PbSnTeSe (space group R3m) was studied in HSE06+D3, where its computed least direct gap equals 0.34 eV, its density equals 7.61 g/cm³ and its energy above competing phases equals 29 meV/atom.
Within r2SCAN+U, the (010) surface plane of Ni5GeO4(BO3)2 (space group Pnma, #62) is found to have an ionization potential of 5.33 eV.
The (310) surface plane of V5GeSi2 (space group I4/mcm, #140) was studied in PBEsol, where its work function equals 4.34 eV.
Within r2SCAN, HfMn6Ge6 (hafnium manganese germanide) (space group P6/mmm, #191) is found to have an energy of the cheapest swap of two unlike atoms of 2.57 eV.
The (110) surface plane of aluminum orthoniobate (AlNbO4) (space group Pbcn, #60) was studied in r2SCAN, where its surface energy equals 1.20 J/m².
K4MnF6 (potassium manganese fluoride) (space group R-3c, #167) was studied in r2SCAN+U, where its volume equals 17.0 Å³ per atom.
Tl2Ca3O6 (thallium calcium oxide) (space group Pbam, #55) was studied in HSE06, where its computed band gap equals 1.80 eV.
Within r2SCAN, ferroelectric lithium metaniobate is found to have a shear modulus of 67 GPa and a Young's modulus of 169 GPa. In experiments on it, the shear modulus is 66.2 GPa (trigonal, single crystal, 293 K, Hill average of single-crystal constants, adiabatic, resonance) and the Young's modulus is 170 GPa.